DFT results

When the cesium sodium thallium chloride CsNa2TlCl4 [#10] is calculated with PET-OMat-S (machine-learned potential), the bulk elastic modulus is 18 GPa.
We ran GGA-PBEsol on Co2PtPd [P4/mmm] and found that its bulk elastic modulus is 234 GPa.
When Ca5MgSSe5 [Cm] is calculated with GGA-PBEsol, the bulk elastic modulus is 55 GPa.
When Mo2TaSiC4 [#156] is calculated with GGA-PBEsol, the bulk elastic modulus is 219 GPa.
When the titanium palladium sulfide TiPdS2 [#166] is calculated with PET-OMat-S (machine-learned potential), the bulk elastic modulus is 78 GPa.
When LuAP (LuAlO3) [#11] is calculated with PET-OMAD-S (machine-learned potential), the bulk elastic modulus is 117 GPa.
We ran PET-MAD-S 1.6 (machine-learned potential) on Ca4Cs4SbPAs2 [#107] and found that its bulk elastic modulus is 20 GPa.
When PtZrS2Te2 [#156] is calculated with rVV10, the bulk elastic modulus is 34 GPa.
We ran SOGGA on ordered Rb0.5K0.5Cl [#225] and found that its bulk elastic modulus is 21 GPa. In experiments on Rb0.5K0.5Cl (alloy, rock salt, Fm-3m), the bulk modulus is 16.9 GPa (300 K, adiabatic, from single-crystal constants, resonance).
We ran GGA-PBEsol on PtPN [#198] and found that its bulk elastic modulus is 241 GPa.
We ran GGA-PBEsol on LaHgHfP3 [P21/m] and found that its bulk elastic modulus is 77 GPa.
When Hf3NbC2N2 [P-6m2] is calculated with HSE, the bulk elastic modulus is 268 GPa.